Simulation summary

With B3PW91, we obtain for rhombohedral KNbO3 (R3m) a calculated band-gap energy of 3.70 eV.
Calculations on BaNaSeF (P4/nmm) with DFT-PBEsol yield a min. optical phonon freq. at Γ (imag. as negative) of 63.62 cm-1, a mean high-frequency relative permittivity of 4.163, a polarization-averaged long-wavelength refractive index of 2.041 and an optical birefringence (extraordinary minus ordinary) of -0.107.